First-principles data

Within DFT-HSE06, the (010) Co6Ga5Al surface [Cmmm] (6.0 Å film) is found to have an average DOS within approximately ±0.2 eV of the Fermi level of 0.351 states/eV per atom.